Computed values

DFT (r2SCAN) gives Ba2PtGa [R3m] a polarization-dependent reflectance difference (633 nm) of 31 points, an average interband ε2 from 800 to 2500 nm of 27.1, an average C_abs/V of a small sphere in water (λ = 700–1350 nm) of 7.8 μm² per μm³ and an average C_abs/V of a small sphere in water (λ = 400–700 nm) of 36.2 μm² per μm³.